First-principles data

α-quartz silicon(IV) oxide [P3_221], silicon vacancy next to oxygen-site fluorine, in its lowest form at each charge
functional: HSE06 hybrid DFT
remark: the supercell may bias an open shell's anisotropy; not checked against measurements
dE_f/dε for biaxial strain in the (001) plane, tension positive, q = 0: -73 meV/%
lowest slope of formation energy vs. tensile strain among defect orientations, uniaxial stress along [100], charge 0: -57 meV/%
strain derivative of the defect formation energy for uniaxial stress along [100] (tensile strain positive), charge state 0, maximum over defect orientations: 7 meV/%